Calculated properties

Compound  Space group  System  Method  Result
CoMg  P4/mmm, #123  -  r2SCAN+SOC  mean density of states in a window of roughly ±0.2 eV centred on E_F 0.359 states/eV per atom; largest atomic spin magnetic moment 1.454 Bohr magnetons; maximum absolute local orbital moment 0.060 Bohr magnetons
PtMo5  Cmmm, #65  constrained to the V5Pt lattice  PBEsol  mean density of states in a window of roughly ±0.2 eV centred on E_F 0.953 states/eV per atom; Drude plasma energy ħω_p averaged over directions 5.769 eV; direction-averaged resistivity scaling figure of merit (ρ_0λ) 7.220 10⁻¹⁶ Ω m²